Compound	Symmetry	Method	Share of the lattice thermal conductivity that is tunnelling between modes at 300 K by the Boltzmann equation in r2SCAN [%]	Ratio of the lattice thermal conductivity in r2SCAN at 300 K in the best direction to that in the worst	Lattice thermal conductivity in r2SCAN at 300 K in the worst direction [W/(m K)]	Mean width of the phonons, as a share of their frequency, in r2SCAN at 300 K [%]	Mean lattice thermal conductivity at 300 K by the Boltzmann equation in r2SCAN [W/(m K)]
Be2PbGeAs4	#82	Boltzmann equation in r²SCAN	0.26	1.23	16.76	0.4	19.38